We ran DFT-PBEsol on monoclinic CaNi2In2(010) (space group C2/m, #12) (8.0 Å film) and found that its electron work function is 3.84 eV.
When orthorhombic Ca3Rh(100) (space group Pnma, #62) (7.6 Å film) is calculated with DFT (LDA), the electron work function is 1.60 eV.
When hexagonal Sr6RhGa2(10-10) (space group P-62m, #189) (7.6 Å film) is calculated with r2SCAN+SOC, the electron work function is 2.52 eV.
When a sheet of monoclinic Hf3V2S10 (space group C2/m, #12) (1 layer) is calculated with rVV10, the electron work function is 6.17 eV.
We ran DFT-PBEsol on orthorhombic Ti3Sn(110) (10.0 Å film) and found that its electron work function is 4.59 eV.
When monoclinic Pt2Pd4In(001) (space group C2/m, #12) (12.5 Å film) is calculated with mBEEF, the electron work function is 5.42 eV.
When orthorhombic Ce2Ru2Al(010) (space group Cmce, #64) (9.9 Å film) is calculated with DFT-HSE06, the electron work function is 2.41 eV.
When the (100) surface of NiAgCu2 (space group I4/mmm) (9.3 Å film) is calculated with DFT-HSE06, the electron work function is 4.47 eV.
We ran r2SCAN+D3(BJ) on tetragonal V5Al4(110) (space group I4/mmm, #139) (12.2 Å film) and found that its electron work function is 4.66 eV.
We ran DFT (LDA) on tetragonal Mg4Zr5(100) (space group I4/mmm, #139) (18.8 Å film) and found that its electron work function is 3.52 eV.
We ran DFT-PBEsol on tetragonal NbMn4P2(001) (space group P42/mnm, #136) (5.4 Å film) and found that its electron work function is 4.63 eV.
We ran DFT-PBEsol on hexagonal TaAgS2(10-10) (space group P63/mmc, #194) (11.4 Å film) and found that its electron work function is 4.40 eV.
We ran DFT-PBEsol on orthorhombic TiMo3(100) (space group Cmmm, #65) (9.4 Å film) and found that its electron work function is 3.83 eV.
When a sheet of monoclinic WSnS4 (space group C2/m, #12) (4 layers) is calculated with SCAN+rVV10, the electron work function is 6.09 eV.
When the (100) surface of MgGa2SiAs4 (space group I-42m) (8.7 Å film) is calculated with DFT-r2SCAN, the electron work function is 4.30 eV.
We ran DFT-PBEsol on hexagonal YbMgSn(10-10) (space group P-62m, #189) (6.5 Å film) and found that its electron work function is 3.36 eV.
When hexagonal LuCuAl(10-10) (space group P-62m, #189) (12.1 Å film) is calculated with DFT-r2SCAN, the electron work function is 3.43 eV.
We ran vdW-DF-cx on rhombohedral Sc4Ir2Si(11-20) (space group R-3m, #166) (11.3 Å film) and found that its electron work function is 3.05 eV.
When tetragonal Ti3MoGa2(110) (space group P4/mmm, #123) (11.3 Å film) is calculated with HSEsol, the electron work function is 4.60 eV.
We ran v2-sregTM on the (001) surface of W2GeSi3 (space group P21/m) (7.9 Å film) and found that its electron work function is 4.86 eV.
When monoclinic Ag6Al(001) (space group C2/m, #12) (12.6 Å film) is calculated with DFT-r2SCAN, the electron work function is 4.04 eV.
When the (100) surface of In8Sn3 (space group C2/m) (10.2 Å film) is calculated with HSE12, the electron work function is 3.86 eV.
When tetragonal Y2ScZn(110) (space group P4mm, #99) (7.3 Å film) is calculated with WC, the electron work function is 2.33 eV.
When monoclinic Hf2Ti4In3(100) (space group C2/m, #12) (6.9 Å film) is calculated with r2SCAN+D3(BJ), the electron work function is 3.92 eV.
We ran r2SCAN+SOC on hexagonal Hf3Ti3Ge2Si(10-10) (space group P-62m, #189) (18.1 Å film) and found that its electron work function is 3.79 eV.
We ran DFT-PBEsol on the (010) surface of YNiZn3 (space group P21/m) (4.0 Å film) and found that its electron work function is 3.55 eV.
We ran r2SCAN+SOC on the (010) surface of CaRhZn (space group Pnma) (8.7 Å film) and found that its electron work function is 3.39 eV.
We ran TASK on orthorhombic IrB(100) (space group Cmcm, #63) (6.0 Å film) and found that its electron work function is 4.59 eV.
We ran vdW-DF-C09 on tetragonal La5In3(101) (space group I4/mcm, #140) (11.0 Å film) and found that its electron work function is 2.57 eV.
When tetragonal Ba5Sr4(100) (space group I4/mmm, #139) (21.5 Å film) is calculated with DFT-HSE06, the electron work function is 2.38 eV.
When orthorhombic Ta3W2Mo(010) (space group Cmmm, #65) (20.3 Å film) is calculated with TASK, the electron work function is 4.49 eV.
When orthorhombic LiTaO3(010) (space group Cmcm, #63) (11.3 Å film) is calculated with SCAN, the electron work function is 5.55 eV.